Computed values

HISS + one-dimensional multiphonon theory with HSE06 coupling gives P on Si's site next to a vacancy of N in beta-Si3N4 (P63/m) (on the N site with 3 Si neighbours at a mean 1.74 Å, net spin 0 μB at charge +2 and 1 μB at charge +1) (remark: one charge is never the lowest (negative U); one vibration describes it poorly; such values missed their lab check badly, and real capture can be far faster) a hole capture cross section by direct multiphonon emission at 300 K for the defect in charge state +1 of 1.8e-19 cm².

r²SCAN+rVV10 predicts that the band of the antisymmetric Hf-O stretch of O bonded to three Hf (mixed with the Hf-F stretch of F bonded to Hf; one mode per cell) on amorphous HfO2 with a surface F coverage of 6.7 nm⁻² (cell area 1.2 nm²) (remark: not checked against measurements; one small patch, and a learned potential made the glass) has an infrared band strength per cell for out-of-plane polarisation of 3.9 km/mol.

ωB97M-V/SMD//B3LYP-D4 predicts that the aqueous reaction In(OH)2(H2O)-OSi(OH)3 + F⁻ (In–O cleavage, In silicate cluster model) (3 additional explicit H₂O, etchant at 1 mol L⁻¹, path starting with binding of the new group at the metal center) (remark: this method missed its lab check; the change with temperature is unreliable; the metal has fewer neighbors than in many solids, so may react far more easily than its film; the metal may hold too few waters; ωB97M-V's barriers on metals are below measured ones; forms with a further bridge, which can be much lower, were left out) has a Gibbs free energy of activation ΔG‡ at 80 °C for the greatest climb from the reactants or any previously reached minimum of 30.3 kJ/mol and a common logarithm of the transition-state theory (TST) rate per bond per second in 1 molar etchant at 80 °C of 8.4.

r²SCAN predicts that a Zn atom (bonded to 4 O; 2.20 Å from the defect) at interstitial H (charge -1; as a hydroxyl; nearest metals Zn at 2.2 Å, Zn at 2.4 Å, Ga at 2.4 Å, Zn at 2.7 Å and Zn at 2.8 Å) in amorphous 1:3:6 indium-gallium-zinc oxide (remark: such values missed their lab check; a learned potential made the glass; metals trap two of the electrons, and in HSE06 such forms are almost never as stable as charge +1; includes a lasting rearrangement of the glass; the sign means little, as η is near 1) has a C_Q(⁶⁷Zn) of -17.9 MHz and a quadrupolar asymmetry of 0.96.

PBEsol on HSE06 geometries predicts that a vacancy of Al next to interstitial H in θ-Al2O3 (C2/m) (charge 0, spin 1, on the Al site with 4 O at a mean 1.77 Å, about C1 symmetry) has a total spin-up minus spin-down population of the Al atoms of -0.02 electrons, a total spin-up minus spin-down population of the H atoms of 0.00 electrons and a total spin-up minus spin-down population of the O atoms of 2.02 electrons.

r²SCAN+rVV10//rev-vdW-DF2 predicts that MoI3* dissociation to MoI2* + I* over the hexagonal MoSi2(10-11) surface with Si termination (remark: the same calculation in rev-vdW-DF2 missed its lab check; the surface itself rearranges; no saddle, as the path falls straight to the products) has a proposed-path barrier height above the adsorbed initial state of 0.13 eV.

r²SCAN molecular dynamics predicts that one impact of a neutral 25 eV Ar atom on adsorbate-free Cu(100) (projectile launched perpendicular to the surface, aimed to miss one top-layer copper atom by 0.95 Å and another by 1.75 Å, 0 K target, depths taken from the highest host atom, negative above it) (remark: one trajectory, not a mean) has a projectile kinetic energy at 35.8 fs of 6.83 eV, a projectile kinetic energy at 48.7 fs of 3.55 eV, a projectile kinetic energy at 87.3 fs of 3.04 eV, a projectile kinetic energy at 103.9 fs of 3.29 eV, a projectile kinetic energy at 120.1 fs of 3.33 eV and a projectile kinetic energy at 152.6 fs of 3.31 eV.

ωB97X-D3(BJ) gives the PtF6 + TiCl4 → PtClF5 + TiCl3F TS (ligand exchange, gas phase) (via the spin-triplet route) an imag. freq. (abs. value) of 120 1/cm, a d(F–Ti) of the additional bond between the reactants of 2.41 Å, an order of the additional fluorine-titanium bond between the two reacting species from Mayer analysis of 0.19, a q_Hirshfeld (first reactant fragment) of -0.16 e and a net unpaired spin population on the atoms from the first reactant of 1.00.

rev-vdW-DF2 predicts that an ordered monolayer of the phosphonic acid C12H11O3P (R-PO(OH)2 → RPO3H* + ½ H2, R = biphenyl-4-yl) on bare Ni(111) (remark: not checked against measurements; a small difference, which magnifies errors) has a reaction energy ΔEr per molecule inserted into the monolayer (from 3.21 to 3.85 molecules/nm², negative if downhill) of -2.3 eV and a reaction energy ΔEr per molecule inserted into the monolayer (from 3.85 to 4.81 molecules/nm², negative if downhill) of -1.7 eV.

DD-PBE0 on HSE06 geometries predicts that Si on C's site next to Ti on Si's site in 4H-SiC (P63mc) (4H polytype, charge -1, spin 1/2, on the quasi-cubic site of C and the quasi-cubic site of Si, about Cs symmetry, nucleus: Si with 4 C at 1.83 to 1.95 Å and 1 Ti at 2.64 Å, 2.64 Å from the atom with the most spin, mean of 2 alike) (remark: rough, as it's sensitive to the k-mesh; the isotropic part lacks core polarization) has a Si-29 contact hyperfine constant of -12.3 MHz and a silicon-29 dipolar hyperfine coupling constant (A∥ − A_iso)/2 of -0.68 MHz.

ωB97M-V/SMD//B3LYP-D4 predicts that the intermediate in the aqueous oxidation of the Si-Si bond of Si(OH)F-Si on an edge of a ten-atom cage cut from silicon and capped with H, as on a (100) face (a cluster model of silicon) by H2SO5 (3 further explicit waters, etchant at 1 mol/L, its parts already together, multistep oxidation; at this point: adduct) has a Si(central)–Si(leaving) Wiberg index of 0.84, an IAO charge on the central Si atom of 1.19 e and a charge of the departing Si atom in the intrinsic atomic orbital basis of -0.02 e.

r²SCAN on HSE06 geometries predicts that the C–C complex (C(N)–C(N)) in sinoite (Si2N2O) (charge 0, spin 1, about C1 symmetry, nucleus: C with 3 Si at 1.80 to 1.81 Å, part of the defect, 2.88 Å from the atom with the most spin) has a spin density integrated over the atom's Voronoi cell of 0.786 electrons.

LAK on r²SCAN geometries predicts that an In atom (with a share of the trapped electrons; neighbours O at 2.13, 2.20, 2.29 and 2.32 Å; nearest metal Ga at 2.86 Å; 1.69 Å from the defect) at an O vacancy (charge 0; the missing O was bonded to 1 In and 2 Ga; nearest metals Ga at 1.4 Å, In at 1.7 Å, Ga at 2.6 Å, Ga at 3.5 Å and Ga at 3.5 Å) in amorphous In-Ga oxide (In:Ga = 1:5) (remark: such values missed their lab check, which had only other elements; a learned potential made the glass; includes a lasting rearrangement of the glass) has a ¹¹⁵In quadrupolar coupling constant C_Q of 376 MHz and a quadrupolar asymmetry of 0.20.

r²SCAN gives the C–Sr complex (C(O)–Sr(Hf)) in ordered Hf0.5Zr0.5O2 (Pc, #7) (atomically ordered alloy, global-minimum geometry for each charge state q) (remark: not checked against measurements) a lowest principal elastic dipole moment at charge -2 and EF = Ev (positive sign: defect expands the lattice) of 16.6 eV, a second-largest principal value of the elastic dipole tensor Pij at q = -2 with the Fermi level at the valence band edge (positive sign for expansion) of 22.6 eV and a most positive principal value of the elastic dipole tensor for charge state -2, Fermi level pinned at the VBM (positive for an expansive defect) of 34.7 eV.

RPBE on rescaled rev-vdW-DF2 geometries gives subsurface interstitial N in stepped Ir(211) (least strongly bound atom of the N adlayer (5.5 nm⁻², 4 per cell), lowest-energy site at a depth of 2.15 to 4.3 Å, other adatoms remaining on the surface) (remark: the same calculation in rev-vdW-DF2 missed its lab check on pure metals; reference state: metastable, as a structure with two adatoms bonded lies lower) an energy relative to the adsorbed state N* of 2.66 eV.

r²SCAN+rVV10 with HSE06 band edges predicts that Al-site Sc in ordered AlSb0.5As0.5 (P-4m2, #115) (atomically ordered alloy, each species in equilibrium with its pure elemental phase) (remark: not checked against measurements) has a formation energy (EF = Eg/2) of -0.51 eV and a q minimizing the formation energy E_f(q) at EF = Eg/2 above the VBM of 0.00 e.

LAK on r²SCAN geometries gives an In atom (bonded to 5 O; 3.81 Å from the defect) at an O vacancy with one H 2.6 Å away (charge -1; as H on metal; the missing O was bonded to 1 In, 1 Ga and 1 Zn; the metals nearest to the vacant site are In at 1.5 Å, Ga at 1.6 Å, Ga at 2.6 Å, Ga at 3.5 Å and Ga at 3.6 Å) in amorphous InGaZnO4 (remark: such values missed their lab check, which had only other elements; a learned potential made the glass; the structure isn't a minimum in HSE06; metals trap two of the electrons, and in HSE06 such forms are almost never as stable as charge +1) a ¹¹⁵In quadrupolar coupling constant C_Q of 268 MHz.

binary-encounter-Bethe (BEB) theory on G0W0 levels//ωB97X-D3(BJ) gives gaseous InCl2(SMe) (name: dichloro(methanethiolato)indium) (remark: not checked against measurements) a total electron-impact ionization cross section at 70 eV of 17.6 Å², a total electron-impact ionization cross section at 100 eV of 16.9 Å², a total electron-impact ionization cross section at 200 eV of 13.3 Å², a total electron-impact ionization cross section at 500 eV of 7.79 Å² and a total electron-impact ionization cross section at 1000 eV of 4.74 Å².

detailed balance with unit sticking on rev-vdW-DF2 gives Al(CH3CH(CH2)CH3)2F adsorbed on Al-terminated Ni2Al3(10-11) (remark: this method missed its lab check on binding energies) a log10 k_des (s⁻¹) at 200 °C of -3.9, a log10 k_des (s⁻¹) at 300 °C of 0.1 and a log10 k_des (s⁻¹) at 400 °C of 2.8.

r²SCAN-D4//ωB97X-D3(BJ) predicts that the gas-phase dissociative electron attachment e⁻ + YCl2(OtBu) → YCl2 + OtBu⁻ (remark: not checked against measurements) has a 0 K thermochemical threshold energy of 3.28 eV.

HISS predicts that an interstitial H atom near the interface of Si3N4 with GaN(1-100) (site in a-Si3N4 at 3.4 Å from interface no. 2, bound to 1 N in the +1 state and to 1 Si in the -1 state) (remark: one site in one model; the H stays a proton, with its electrons on the stack's own atoms; not converged with the cell's size; the same calculation in HSE06 missed its lab check) has an effective U for charge state 0 of -1.80 eV.

RPBE//rev-vdW-DF2 gives the reaction Rh(EtCp)(chd)* → Rh(cyclo[C(CHCH3)CHCHCHCH])(chd)* + H* on Rh(211) precovered with 7.9 O per nm² (1.78 nm² cell, chd: 1,3-cyclohexadiene) (remark: the layer rearranges into a higher form than its reference, and a lower one may exist; it binds differently on the clean surface) a coverage-induced shift of the transition-state energy from its clean-surface value, both relative to the gas phase of 2.17 eV.

RPBE//r²SCAN+rVV10 gives the etch reaction PbF2(s) + 2 C2H6(g) → Pb(C2H5)2(g) + 2 HF(g) of bulk PbF2 crystal (Fm-3m) (remark: only r2SCAN+rVV10 has a lab check's verdict) an overall energy of reaction per atom etched of 4.70 eV.

RPBE//rev-vdW-DF2 gives the reaction Ru(hfac)2(CO)2* → Ru(hfac)2(CO)* + CO* on Ru(0001) precovered with 0.6 hfac per nm² (1.59 nm² cell, hfac: hexafluoroacetylacetonate) (remark: the top lies below the separated reactants or products) a coverage-induced shift of the transition-state energy from its clean-surface value, both relative to the gas phase of 0.43 eV.

ωB97X-D3(BJ) gives the gas-phase insertion TS for SiH(CH3)3 + GeH2 → CH3Si(CH3)2GeH3 (reaction path with spin multiplicity 1) an imag. freq. (abs. value) of 366 1/cm and a q_Hirshfeld (first reactant fragment) of 0.11 e.

transition-state theory on r²SCAN+rVV10 gives a single Ta adatom on bare CoSi2(111), ending in a Si-Co-Si trilayer (remark: this method missed its lab check on barriers) a hop frequency per pathway in the easiest direction at 25 °C of 4.1e-31 s⁻¹, a hop frequency per pathway in the easiest direction at 100 °C of 1.8e-22 s⁻¹, a hop frequency per pathway in the easiest direction at 250 °C of 1.4e-12 s⁻¹ and a hop frequency per pathway in the easiest direction at 400 °C of 4e-07 s⁻¹.

RPBE on r²SCAN+rVV10 geometries predicts that a short-circuited TiN(111)/Hf0.5Zr0.5O2(001)/TiN(111) capacitor with a polar Pca2_1 film and Ti-terminated electrodes (8 cation planes thick, ordered alloy, rock-salt TiN strained to fit the film, abrupt single-domain model, polarization counted from cubic fluorite, with Nb in place of all the outermost cations and 1/2 O added for each outermost cation at its top interface) (remark: not checked against measurements) has an up-minus-down polarization difference in n-type SBH, averaged over both electrodes of 0.15 eV and an areal energy difference ΔE/A (polarised up minus polarised down) of -0.42 J m-2.

optB86b-vdW on r²SCAN geometries predicts that Al-site Pd in Mo3Al (Pm-3n, #223) (remark: not checked against measurements) has a defect formation energy of dissolved Pd, chemical potentials fixed by bulk Pd and bulk Al of 1.25 eV.

RPBE on r²SCAN+rVV10 geometries predicts that one strontium atom on an unsupported 1T-phase HfSe2 monolayer with one selenium vacancy on the upper side (remark: the same calculation in r2SCAN+rVV10 missed its lab check; may not be converged) has an ETS (through-sheet penetration, free atom = 0) of 0.63 eV and an energy at the top of the pass-through path measured from the adatom state on the pristine monolayer of 3.31 eV.

r²SCAN gives an As-vacancy defect near the interface of pseudomorphically strained In0.5Al0.5As on In0.5Ga0.5As(001) (3.7 Å into In0.5Ga0.5As from interface no. 1, site having 2 Ga and 2 In atoms as bonding partners) (remark: one site in one model; one charge is only metastable; not converged with the cell's size; the same calculation in HSE06 missed its lab check) a Fermi level position above the In0.5Ga0.5As VBM where the stable charge state changes between +1 and -1 of 0.50 eV, a Fermi level position above the In0.5Ga0.5As VBM where the stable charge state changes between 0 and -1 of 0.48 eV and a Fermi level position above the In0.5Ga0.5As VBM where the stable charge state changes between -1 and -2 of 0.88 eV.

LAK on r²SCAN geometries predicts that an O atom (bonded to 2 In and 1 Zn; to 3 In and 1 Zn without the defect; 2.80 Å from the defect) at an O vacancy with one H 2.4 Å away (charge -1; as H on metal; the missing O was bonded to 1 In and 2 Zn; the metals nearest to the vacant site are Zn at 1.5 Å, Zn at 1.6 Å, In at 2.4 Å, Zn at 2.8 Å and Zn at 2.9 Å) in amorphous 5:1:6 indium-gallium-zinc oxide (remark: such values missed their lab check; a learned potential made the glass; it may ionize in a larger cell; metals trap two of the electrons, and in HSE06 such forms are almost never as stable as charge +1; the sign means little, as η is near 1) has a ¹⁷O quadrupole coupling constant (C_Q) of 2.11 MHz.

HISS gives C_O with an additional H near the a-SiO2/a-InGaZnO4 interface, model 2 (at a depth of 3.4 Å in amorphous InGaZnO4 from interface 2) (remark: one site in one model; a metastable level in HSE06; the glass itself may hold the carrier; includes a wider rearrangement of the stack; the same calculation in HSE06 missed its lab check) an ε(+3/+2) − E_VBM, a-InGaZnO4 of 2.93 eV, an ε(+2/+1) − E_VBM, a-InGaZnO4 of 2.59 eV and an ε(+1/0) − E_VBM, a-InGaZnO4 of 3.23 eV.